## amorphous In-Ga-Zn oxide (In:Ga:Zn = 3:1:1), Zn atom (bonded to 4 O; 3.11 Å from the defect) at an O vacancy (charge +2; the missing O was bonded to 2 In and 2 Zn; nearest metals In at 2.0 Å, In at 2.2 Å, Zn at 2.6 Å, Zn at 2.9 Å and Zn at 3.1 Å)
HSE06 on r²SCAN geometries results
remark: such values missed their lab check; a learned potential made the glass; includes a lasting rearrangement of the glass
QCC C_Q for Zn-67: -10.6 MHz

## Al(CH<sub>3</sub>)<sub>2</sub>Cl* → Al(CH<sub>3</sub>)Cl* + CH<sub>3</sub>* step on a mixed Al/Ir-terminated IrAl(110) slab carrying 2.9 co-adsorbed PF<sub>3</sub> per nm², 1.02 nm² cell
rev-vdW-DF2 results
remark: this method missed its lab check on clean surfaces' barriers; the saddle has no imaginary mode on a rigid slab; the clean surface's value is doubtful
change in apparent activation energy relative to the clean surface, both measured from the gas phase: 0.32 eV